Calculated properties

formula, space group, functional, remark, mixing energy relative to CsAlF₄ and CsGaF₄ in the P4/mmm structure [meV per atom]
GaAlCs₂F₈, No. 139, RPA@r2SCAN, doubtful: the cell and its end members may not have kept one structure, -2.258